When GaTaO4 [P1] is calculated with TPSS (remark: doubtful: it includes the strain energy of another functional's geometry), the energy difference ΔE with respect to the P3121 ordered configuration is 0.448 meV/atom.
When boron phosphate [P1] is calculated with revPBE+D3(BJ) (remark: doubtful: it includes the strain energy of another functional's geometry), the energy difference ΔE with respect to the P3121 ordered configuration is 87.81 meV/atom.